{"formula": "GeSi7", "sg": "R3m", "case": "-1.5% uniaxial strain along [0001]", "xc": "GFN1-xTB (tight binding)", "remark": "doubtful: the gap is so narrow that the bands may be inverted", "hole effective mass (harmonic mean over directions) [m₀]": 0.300}
{"formula": "InAl3B2N6", "sg": "P3m1", "xc": "DFT-PBEsol", "hole effective mass (harmonic mean over directions) [m₀]": 0.705}